Formula, Space group, System, Theory, Remark, Result
rutile titanium(IV) oxide, -, "W on the Ti site (W_Ti), total magnetic moment 0 μB for q = +2 and 1 μB for q = +1", HSE06, depends on the cell's size; such energies were too low in their lab check, vertical optical transition energy for electron ionization at q = +1 1.40 eV
grain boundary diffusion of Sn in bcc Mo along the Σ3(111)[1-10] symmetric tilt boundary, -, -, RPBE, the same calculation in r2SCAN missed its lab check, "activation energy Q for diffusion parallel to [1-10], incl. any defect formation 1.81 eV; activation energy Q for diffusion parallel to [11-2], incl. any defect formation 1.81 eV; activation energy in the easiest direction minus the bulk value -1.90 eV; difference between grain-boundary and bulk activation energies plus segregation energy (lowest-barrier direction) -2.94 eV"
rutile germanium(IV) oxide, "P42/mnm, No. 136", "Ta on the Ge site (Ta_Ge), total magnetic moment 0 μB for q = +1 and 1 μB for q = 0", HSE06 + one-dimensional multiphonon theory, "other routes probably dominate; such values missed their lab check badly, and real capture can be far faster", "σn (direct multiphonon, 300 K, q = +1) 4e-16 cm²; σn (direct multiphonon, 150 K, q = +1) 3.8e-16 cm²; σn (direct multiphonon, 450 K, q = +1) 5.6e-16 cm²; Cn (300 K, direct multiphonon capture, defect charge q = +1 before capture) 8.9e-09 cm³/s; activation energy of the electron capture cross-section near 300 K, charge state +1 0.02 eV"
InAl3P4, "P-43m, No. 215", "Sb on the P site (Sb_P), chemically ordered alloy, elemental reservoirs (Δμi = 0 for all species)", HSE06, not checked against measurements, energy of defect formation with the Fermi level at the gap centre 1.19 eV; equilibrium charge state for a mid-gap Fermi level 0.00 e; formation energy E_f of the defect with charge +1 for a Fermi level at the top of the valence band 1.13 eV; formation energy E_f of the defect with charge 0 for a Fermi level at the top of the valence band 1.19 eV